HSE06 on r²SCAN+rVV10 geometries gives polar orthorhombic (Pca21) ZrO2 with Sr on 3.12% of the cation sites and Nb on 6.25% of the cation sites (stress-free, one quasi-random Zr29Nb2SrO64 cell, lowest unconstrained path found for polarization reversal in 32 formula units) (remark: not checked against measurements) a switching barrier E_b of 25.9 meV per formula unit.

PBEsol gives vacancy-compensated Zn-doped Pca2₁ Hf0.5Zr0.5O2, Zn on 3.12% of cation sites and vacancies on 1.56% of O sites ((001) film at -2% biaxial strain, one quasi-random Zr16Hf15ZnO63 cell, lowest unconstrained path found for polarization reversal in 32 formula units) (remark: not checked against measurements; the path passes a structure below both polar states) a switching barrier E_b of 27.3 meV per formula unit.